DFT results

crystal  space group  case  method  result
YSc$_2$SnC  P4/mmm  -  MACE-MPA-0 (machine-learned potential)  G$_H$ 68.16 GPa; E$_{Hill}$ 163.6 GPa; elastic stiffness constant C$_{11}$ 192.6 GPa; elastic stiffness constant C$_{12}$ 58.64 GPa; elastic stiffness constant C$_{13}$ 42.06 GPa; elastic stiffness constant C$_{33}$ 155.5 GPa
ordered In$_4$PbAs$_{0.5}$P$_{1.5}$  Pm  -  PET-MAD-S 1.6 (machine-learned potential)  G$_H$ 19.27 GPa; E$_{Hill}$ 51.01 GPa; Poisson's ratio (Voigt–Reuss–Hill average) 0.324; polycrystalline longitudinal elastic wave velocity v$_l$ 3.237 km/s; shear sound speed (polycrystalline) 1.652 km/s; Debye temperature from elastic constants 187.9 K
SrPdNiBiSb  P4/nmm  -  PET-OMat-S (machine-learned potential)  G$_H$ 17.80 GPa; E$_{Hill}$ 49.10 GPa; elastic stiffness constant C$_{11}$ 103.5 GPa; elastic stiffness constant C$_{12}$ 44.09 GPa; elastic stiffness constant C$_{13}$ 53.07 GPa; elastic stiffness constant C$_{33}$ 103.4 GPa
MnFeGe2  P4/mmm  on the lattice of MnFeSi2  PET-OMat-S (machine-learned potential)  G$_H$ 116.6 GPa; E$_{Hill}$ 311.8 GPa; elastic stiffness constant C$_{11}$ 473.1 GPa; elastic stiffness constant C$_{12}$ 230.3 GPa; elastic stiffness constant C$_{13}$ 245.5 GPa; elastic stiffness constant C$_{33}$ 469.5 GPa
PbSn$_4$CdSe$_6$  P2/m  -  PET-OMat-S (machine-learned potential)  G$_H$ 19.61 GPa; E$_{Hill}$ 51.69 GPa; Poisson's ratio (Voigt–Reuss–Hill average) 0.318; polycrystalline longitudinal elastic wave velocity v$_l$ 3.397 km/s; shear sound speed (polycrystalline) 1.755 km/s; Debye temperature from elastic constants 193.6 K
ordered Cs$_2$Cd$_{0.5}$Zn$_{0.5}$Sn  C2/m  on the lattice of Rb4CdZnSn2  PBEsol  G$_H$ 5.62 GPa; E$_{Hill}$ 15.32 GPa; Poisson's ratio (Voigt–Reuss–Hill average) 0.363; polycrystalline longitudinal elastic wave velocity v$_l$ 2.275 km/s; shear sound speed (polycrystalline) 1.056 km/s; Debye temperature from elastic constants 104.4 K
Sc$_2$Ni$_2$Zn  Immm  -  PET-OMat-S (machine-learned potential)  G$_H$ 35.69 GPa; E$_{Hill}$ 96.04 GPa; Poisson's ratio (Voigt–Reuss–Hill average) 0.345; polycrystalline longitudinal elastic wave velocity v$_l$ 5.168 km/s; shear sound speed (polycrystalline) 2.511 km/s; Debye temperature from elastic constants 333.4 K
LiSb$_3$O$_4$Cl$_2$  Amm2  -  SevenNet-l3i5+D3(BJ) (machine-learned potential)  G$_H$ 22.76 GPa; E$_{Hill}$ 60.13 GPa; Poisson's ratio (Voigt–Reuss–Hill average) 0.321; polycrystalline longitudinal elastic wave velocity v$_l$ 4.067 km/s; shear sound speed (polycrystalline) 2.089 km/s; Debye temperature from elastic constants 275.6 K
Ni$_2$PdCuSn$_4$  P$\bar{3}$m1  -  MACE-MPA-0 (machine-learned potential)  G$_H$ 35.09 GPa; E$_{Hill}$ 93.15 GPa; elastic stiffness constant C$_{11}$ 125.3 GPa; elastic stiffness constant C$_{12}$ 79.98 GPa; elastic stiffness constant C$_{13}$ 60.78 GPa; elastic stiffness constant C$_{33}$ 156.0 GPa
ordered InP$_{0.875}$As$_{0.125}$  Fmm2  -  MACE-MPA-0+D3(BJ) (machine-learned potential)  G$_H$ 27.30 GPa; E$_{Hill}$ 72.53 GPa; Poisson's ratio (Voigt–Reuss–Hill average) 0.329; theoretical Vickers hardness (H$_v$, empirical model) 4.122 GPa; polycrystalline longitudinal elastic wave velocity v$_l$ 4.726 km/s; shear sound speed (polycrystalline) 2.388 km/s
CaGeTe2  P4/mmm  -  PET-MAD-S 1.6 (machine-learned potential)  G$_H$ 29.28 GPa; E$_{Hill}$ 72.05 GPa; elastic stiffness constant C$_{11}$ 83.16 GPa; elastic stiffness constant C$_{12}$ 41.49 GPa; elastic stiffness constant C$_{13}$ 7.41 GPa; elastic stiffness constant C$_{33}$ 122.2 GPa
TaNb$_2$Mo$_3$  I4/mmm  I4/mmm order with 67% unlike pairs  PET-OMat-S (machine-learned potential)  G$_H$ 56.52 GPa; E$_{Hill}$ 155.9 GPa; Γ-point frequency of the computational cell's topmost phonon branch 244.5 cm^-1; energy relative to the ordered P4/mmm structure 0.927 meV/atom; Poisson's ratio (Voigt–Reuss–Hill average) 0.379; polycrystalline longitudinal elastic wave velocity v$_l$ 5.207 km/s